Within PBEsol on HSE06 geometries, a defect pair of a Li interstitial defect and an In substitutional on Hf in monoclinic HfO<sub>2</sub> (P2<sub>1</sub>/c) (charge -1, spin 1/2, about C1 symmetry, nucleus: Hf with 7 O at 2.04 to 2.24 Å, 3.6 Å from the atom with the most spin) (remark: this charge is never the stable one) is found to have a net spin on the atom (in its Voronoi cell) of 0.013 electrons.
Within DFT (PBEsol), the band of the Si-O stretch of O bonded to Mg and Si (the lower in wavenumber of 2 such; one mode per cell) at the reacting site before the step Mg-O-H* + HfCl4 → Mg-O-HfCl3* + HCl (earlier: MgCp2 binds at O-H and loses Cp as CpH, then H2O replaces the grafted group's Cp with OH, releasing CpH) on α-cristobalite SiO<sub>2</sub>(101) with a single-silanol density of 4.9 nm⁻² (A<sub>cell</sub> = 1.6 nm²) (remark: other bonds also changed, which the equation doesn't show) is found to have a mean length of the stretching bonds of 1.591 Å.